Calculated properties

According to r2SCAN molecular dynamics, a recoiling P atom in GaP (F-43m) (bonded to 4 Ga, 144-atom cell at 0 K, kicked along [0.75 0.4 1], 54° from pointing at a bonded neighbour, on a line that passes 1.3 Å from the P atom 3.6 Å ahead, one trajectory after a recoil of 14.3 eV) has a displacement of the primary knock-on atom from its lattice site at 40.03 fs of 2.86 Å, a displacement of the primary knock-on atom from its lattice site at 59.93 fs of 3.61 Å, a displacement of the primary knock-on atom from its lattice site at 89.48 fs of 4.32 Å, a displacement of the primary knock-on atom from its lattice site at 130.52 fs of 4.48 Å, a displacement of the primary knock-on atom from its lattice site at 196.71 fs of 4.21 Å and a displacement of the primary knock-on atom from its lattice site at 290.14 fs of 3.98 Å.
At the r2SCAN molecular dynamics level, a recoiling Sb atom in GaSb (F-43m) (bonded to 4 Ga, 144-atom cell at 0 K, kicked about 3° off [111], 68° from pointing at a bonded neighbour, on a line that passes 2.3 Å from the Ga atom 4.5 Å ahead, one trajectory after a recoil of 11.9 eV) shows a displacement of the primary knock-on atom from its lattice site at 78.29 fs of 2.78 Å, a displacement of the primary knock-on atom from its lattice site at 115.92 fs of 3.41 Å, a displacement of the primary knock-on atom from its lattice site at 175.92 fs of 4.09 Å, a displacement of the primary knock-on atom from its lattice site at 258.42 fs of 4.65 Å, a displacement of the primary knock-on atom from its lattice site at 385.92 fs of 5.54 Å and a displacement of the primary knock-on atom from its lattice site at 573.42 fs of 5.55 Å.